## amorphous InGaZnO4 (cooled at 3 K/ps), In atom (bonded to 5 O; to 6 O without the defect; 2.42 Å from the defect) at an O vacancy (charge +2; the missing O was bonded to 2 In, 1 Ga and 1 Zn; nearest metals Zn at 2.0 Å, In at 2.4 Å, Ga at 2.6 Å, In at 2.8 Å and Zn at 3.2 Å)
r2SCAN results
remark: such values missed their lab check, which had only other elements; a learned potential made the glass
C_Q (e²qQ/h) of ¹¹⁵In: 258 MHz
asymmetry parameter of the nuclear quadrupole interaction: 0.11